| Compound | Symmetry | System | Functional | Remark | Result |
|---|---|---|---|---|---|
| acid dissociation [Ta(C3H2O4)(OH)3(H2O)] ⇌ [TaO(C3H2O4)(OH)2(H2O)]⁻ + H⁺ in water | - | ligand, in any protonation state: malonate | DLPNO-CCSD(T)/CBS//B3LYP-D4 plus ωB97M-V/SMD solvation with no outer waters and a literature proton hydration energy | the same calculation in ωB97M-V/SMD missed its lab check; the method's mean absolute error on like measurements is 4.4 log units | pKa at 25 °C -0.2 |
| hydroxylated (0001) surface of α-quartz SiO2 with 9.7 geminal Si-OH groups per nm² | - | etch step (*O)2SiF2 + PF3(g) → (*O)SiF3 + *OPF2 (PF3 breaking the Si-O back bond), cell area 1.44 nm² | HSE06-D3(BJ)//r2SCAN+rVV10 with a ωB97M-V cluster correction | r2SCAN+rVV10 missed its lab check on barriers | activation barrier (from the adsorbed state) 3.23 eV; transition-state energy (relative to the separated reactants) 3.00 eV; reverse barrier 1.23 eV; overall barrier (largest rise from any state to a later one) 3.23 eV |
| product complex for the gas-phase abstraction reaction MoF6 + SiH3 → MoF5 + SiH3F | - | spin doublet | ωB97X-D3(BJ) | - | entropy at 298 K and 1 bar relative to the separated reactants -115.6 J/(mol K); total Hirshfeld charge on the first reactant's atoms -0.28 e; net spin population on the first reactant's atoms 1.00 |
| amorphous Al2O3 with 7.2 OH per 100 Å² of surface | - | reaction O-H* + HfI4 → O-HfI3* + HI, supercell area 1.11 nm², p_gas = 10 Pa | transition-state theory on optB88-vdW//r2SCAN+rVV10 | r2SCAN+rVV10 missed its lab check on sticking probabilities; a higher saddle may lie on the way; a lower path may exist; includes a surface proton's move; one patch of a glass that a learned potential made; other bonds change too; the slab has a lower form | Arrhenius activation energy of the reaction from the adsorbed state (250 °C) 0.64 eV; log10 of the rate constant of the reaction from the adsorbed state in s⁻¹ (250 °C) 6.3 |
| Si(100)-(2×1), with one H on each dimer atom | - | Cl atom (bonded to Hf; one of 4 alike) of intact adsorbed HfCl4, coverage 0.85 per nm² | PBEsol ΔSCF on r2SCAN+rVV10 geometries | its lab check passed, but had no case like this | core-level Cl 2p3/2 binding energy (from the vacuum level of the adsorbate-free surface, calibrated to one measured line) 204.34 eV |
| tantalum (Ta) | Im-3m, #229 | vacancy-assisted Al migration, substitutional on the Ta site, paired with V_Ta | PBEsol on r2SCAN geometries | the same calculation in r2SCAN missed its lab check on differences between solutes | activation energy of diffusion with equilibrium vacancies 3.76 eV; activation energy of diffusion at a fixed vacancy concentration 0.48 eV |
| amorphous HfO2 with 6.7 OH per 100 Å² of surface | - | reaction Hacac → acac* + H* (by O-H scission; Hacac = acetylacetone (enol)), supercell area 1.19 nm², p_gas = 10 Pa | transition-state theory on optB88-vdW//r2SCAN+rVV10 | r2SCAN+rVV10 missed its lab check on sticking probabilities; one patch of a glass that a learned potential made; with estimated vibrations | log10 of the rate constant of the reaction from the adsorbed state in s⁻¹ (250 °C) 10.5 |
| CaCu2Si2 | I4/mmm | r2SCAN structure | PBEsol + Boltzmann transport with a constant relaxation time | the same calculation in r2SCAN missed its lab check on Hall coefficients for a constant mean free path | ordinary weak-field Hall coefficient at 295 K (negative if electron-like) (field along a) 0.347 ×10⁻¹⁰ m³/C; ordinary weak-field Hall coefficient at 295 K (negative if electron-like) (field along c) -0.398 ×10⁻¹⁰ m³/C; ordinary weak-field Hall coefficient at 295 K (negative if electron-like) (averaged over directions) 0.098 ×10⁻¹⁰ m³/C |